Calculated properties

the third intermediate in the aqueous cleavage of the Si-O bond of Si(OSi(OH)3)2F-OSi(OH)3 (a cluster model of SiO2) by water (helped by H3PO4), 3 further explicit waters, etchant at 1 mol/L, associative path; at this point: adduct
functional: ωB97M-V/SMD//B3LYP-D4
Wiberg bond index of the Si–O bond to the leaving group: 0.33
IAO partial charge of the central Si: 1.95 e
q_IAO(leaving O): -0.86 e

O-deficient site (V_O) with added N close to the a-SiO2/a-InGaZnO4 interface, 3.3 Å into the amorphous InGaZnO4 from interface 1
functional: HSE06
remark: one site in one model; a metastable level; the glass itself may hold the carrier; the passivant doesn't stay bonded at the defect; includes a wider rearrangement of the stack; an unsure charge correction; its depth differs with its charge; this method missed its lab check
Fermi level above the amorphous InGaZnO4 VBM at which charge states +4 and +3 have equal formation energy: 2.44 eV

Mn segregant at the N-terminated Cu(111)/TiN(111) coincidence interface, one solute atom per 0.66 nm², matched at 4:3 surface cells, rotated by 30°, TiN strained by -2.4% and -2.4%
functional: r2SCAN
remark: not checked against measurements; an idealized interface, with no sites tried inside the TiN
segregation energy at the most stable site, relative to a substitutional site in bulk Cu (negative = favorable segregation): -0.72 eV

amorphous InGaZnO4 with a low mass density of 4.75 g cm⁻³, Ga atom (bonded to 4 O; 2.78 Å from the defect) at interstitial H (charge -1; as a hydroxyl; nearest metals Zn at 2.6 Å, Zn at 2.6 Å, In at 2.7 Å, Ga at 2.8 Å and Ga at 3.1 Å)
functional: r2SCAN
remark: not checked against measurements; a learned potential made the glass; metals trap two of the electrons, and in HSE06 such forms are almost never as stable as charge +1; without the cell's charged background, about 0.2 eV higher per unit of positive charge; with the core hole its sign may differ
initial-state Ga 1s core-level shift (CLS) from the mean Ga binding energy in the defect-free film: 0.03 eV
ΔE_B(Ga 1s, initial state) with respect to the same site in the defect-free cell: -0.40 eV

tellurium–lanthanum neutral-atom pair in isolation, lowest electronic state found, the interaction energy over the bare nuclei's repulsion
functional: scalar-relativistic r²SCAN
remark: not checked against measurements
φ(r = 0.8 Å): 0.0147
φ(r = 0.9 Å): 0.0106
φ(r = 1 Å): 0.00768
φ(r = 1.1 Å): 0.00570

α-cristobalite SiO2(101) with 4.9 single silanols per nm², gain peak (mostly the C-C stretch of CH bonded to two C) in the infrared difference spectrum (after less before, reacting groups only, field normal to the surface, 20 cm-1 line width) of the step O-H* + SiPh(OMe)3 → O-SiPh(OMe)2* + MeOH, 1.6 nm² cell
functional: r²SCAN+rVV10
remark: such values missed their lab check in r2SCAN+rVV10; the product may have lower forms
harmonic vibrational frequency: 1629 cm^-1

ScF3(100) at its fivefold site, 1.62 nm² cell
functional: r²SCAN+rVV10
highest occupied state of the slab relative to the vacuum level: -10.08 eV
conduction band minimum of the slab relative to vacuum: -4.12 eV

Si(100)-(2×1), with one H on each dimer atom, after adsorbing 0.8 HF per nm², 1.18 nm² cell
functional: r²SCAN+rVV10
remark: a rebuilt layer, which a real surface needn't reach
mean QTAIM (Bader) atomic charge of added F bonded to 1 Si: -0.89 e
mean F-Si bond distance for added F coordinated to 1 Si: 1.609 Å